Computed values

Li2NaSi (space group I4/mmm) by DFT-PBE => electronic density of states near the Fermi level (within about 0.4 eV) 0.454 states/eV per atom
HfZrTi2Ge4 (space group Pmm2), 1/1 SL by TPSS => electronic density of states near the Fermi level (within about 0.4 eV) 0.521 states/eV per atom
Sn2SSe (space group P3m1) by DFT-PBE (remark: doubtful) => electronic density of states near the Fermi level (within about 0.4 eV) 0.087 states/eV per atom
NbSiC2 (space group P63mc) by TPSS => electronic density of states near the Fermi level (within about 0.4 eV) 0.386 states/eV per atom
ZrNbCN (space group R3m) by DFT-PBEsol => electronic density of states near the Fermi level (within about 0.4 eV) 0.324 states/eV per atom
MnPtTe2 (space group Pmma) by DFT-PBE => electronic density of states near the Fermi level (within about 0.4 eV) 0.710 states/eV per atom, spin polarisation near the Fermi level -18.58 %, largest on-site spin moment 3.151 Bohr magnetons
Nb4CN2 (space group I-4m2) by DFT-PBEsol => electronic density of states near the Fermi level (within about 0.4 eV) 0.452 states/eV per atom
Sc2In (space group P63/mmc) by DFT-PBE (remark: doubtful) => electronic density of states near the Fermi level (within about 0.4 eV) 1.131 states/eV per atom
Pd2SiGe (space group P21/c), 2/2 SL by LAK => electronic density of states near the Fermi level (within about 0.4 eV) 0.256 states/eV per atom
TaNb5N6 (space group P-62m) by DFT-PBE => electronic density of states near the Fermi level (within about 0.4 eV) 0.197 states/eV per atom
TaNbGa6 (space group Cmme), 2/2 SL by DFT-PBE => electronic density of states near the Fermi level (within about 0.4 eV) 0.229 states/eV per atom
AlCNi3 (space group Pm-3m) by optB88-vdW => electronic density of states near the Fermi level (within about 0.4 eV) 0.451 states/eV per atom
cubic Laves phase HfV2 by DFT-r2SCAN => electronic density of states near the Fermi level (within about 0.4 eV) 2.154 states/eV per atom
CoRh (space group P4/mmm), 3/3 SL by DFT-PBE => electronic density of states near the Fermi level (within about 0.4 eV) 1.399 states/eV per atom, spin polarisation near the Fermi level -25.47 %, largest on-site spin moment 1.726 Bohr magnetons
NbC (space group P-6m2) by DFT-PBE => electronic density of states near the Fermi level (within about 0.4 eV) 0.760 states/eV per atom
Ti6BSi2 (space group P-62m) by rSCAN => electronic density of states near the Fermi level (within about 0.4 eV) 0.640 states/eV per atom